crystal	space group	case	theory	remark	result
RhFeTi4 (101) surface	P4/mmm	11.4-Å-thick slab	GGA-PBEsol	-	work function φ 3.38 eV
Ca3Cu4	R-3	neutral N interstitial, 28-atom cell	MS-PBEl	-	DOS near E_F (about ±0.4 eV) 0.429 states/eV per atom
Ti7As2S2	Imm2	Se atom occupying a S lattice site, 1/6 substitution	LDA	doubtful: it includes the strain energy of another functional's geometry	substitution energy E_sub 1.19 eV
Ni9ScGe2	P4/mmm	Si atom occupying a Ge lattice site, 1/8 substitution	r2SCAN+rVV10	-	substitution energy E_sub -0.71 eV
Sn2Zr6O	P4/mnc	neutral Sn-on-Zr antisite (14-fold site), calculated in a cell of 36 atoms	HSE	-	DOS near E_F (about ±0.4 eV) 0.530 states/eV per atom
MgIrAgIn	F-43m	-	r²SCAN	-	lattice parameter a 6.481 Å
Pt5Ca2P2	P4/mmm	Zr atom occupying a Ca lattice site (16-fold site), 1/8 substitution	GGA-PBEsol	-	DOS near E_F (about ±0.4 eV) 0.304 states/eV per atom
Zn2PdMg5	Fmmm	Co atom occupying a Pd lattice site, 1/8 substitution	r²SCAN	-	DOS near E_F (about ±0.4 eV) 0.311 states/eV per atom; DOS spin polarization near E_F -2.68 %